DFT results

Formula & Space group & Case & Functional & Remark & Substitution energy [eV] \\
\hline
CoNi3Si4 & R3 & Ge-for-Si substitution (next to 1 Co, 6 Ni and 6 Si), 1-in-16 replacement & optB88-vdW & doubtful: it includes the strain energy of another functional's geometry & 0.62 \\
PdNiSi2 & Pmn21 & Co-for-Pd substitution, 1-in-8 replacement & PBEsol & - & -0.34 \\
ordered MoS0.75SeTe0.25 & Pm & As-for-Se substitution (site 4 of 4), 1-in-8 replacement & SevenNet-0+D3(BJ) (machine-learned potential) & - & 0.88 \\
Ga5AlN3P3 & P3m1 & C-for-N substitution (next to 3 Al and 1 Ga), 1-in-9 replacement & r2SCAN+rVV10 & doubtful & 2.22 \\
WTi5C6 & P-1 & Cl-for-C substitution (next to 4 Ti and 2 W), 1-in-18 replacement & PBE & doubtful: it includes the strain energy of another functional's geometry & 1.58 \\
ordered In0.5Ga0.5S0.25Se0.75 & P3m1 & Pb-for-Ga substitution (next to 1 In and 3 Se), biaxially strained by +1% in the ordered crystal's own (0001) plane, 1 out of 8 & LDA & doubtful: it includes the strain energy of another functional's geometry & 1.30 \\
GeSb2Se4 & R3m & As-for-Se substitution (next to 3 Ge), 1-in-16 replacement & PET-OMat-S (machine-learned potential) & doubtful: it includes the strain energy of another functional's geometry & 1.04 \\
YCoGa5 & P4/mmm & Ca-for-Y substitution, 1-in-4 replacement & PET-OMat-S (machine-learned potential) & - & 0.99 \\
HfTiC2 & R-3m & Ta substituting for Ti, 1 in 7 & PET-OMat-S (machine-learned potential) & - & -0.31 \\
cubic SrTiO3 & Pm-3m & Nb substituting for Ti, 1 in 8 & SevenNet-l3i5 (machine-learned potential) & - & 1.60 \\
simple cubic germanium & - & substitutional Sn, 1-in-32 replacement & SevenNet-l3i5 (machine-learned potential) & - & 0.15 \\
SrAlSi & P-6m2 & In-for-Al substitution, 1-in-8 replacement & PBEsol & - & 0.24 \\